NiCuS2 (space group P63/mmc) by PBEsol+DMFT → highest long-lived on-site d-electron moment in the paramagnetic (PM) phase 0.210 Bohr magnetons, maximum instantaneous local moment of a d shell 1.079 Bohr magnetons, quasiparticle mass enhancement 1.261